First-principles data

When gaseous GeH3Br is calculated with PBE0-D3(BJ), the dipole moment of the molecule, μ is 1.93 D, the highest occupied molecular orbital (HOMO) energy is -8.21 eV, the computed E_gap (HOMO-LUMO) is 7.25 eV, the E_ZPVE is 63.2 kJ mol⁻¹, the absolute entropy at 298 K (standard state) is 276 J/(mol K) and the strongest infrared absorption peak, harmonic wavenumber is 832 cm-1.
We ran ωB97M-V without VV10//ωB97X-D3(BJ) on gaseous ZnCl(NH2) (name: amidochlorozinc) and found that its permanent dipole moment (PDM) is 2.26 D.